DFT results

r2SCAN+rVV10 predicts that selenium-site tellurium in cristobalite-like GeSe2 (#122) has a Bader charge of the Te atom (defect charge 0) of -0.14 e and a Bader charge of the Te atom (defect charge -2) of -0.09 e.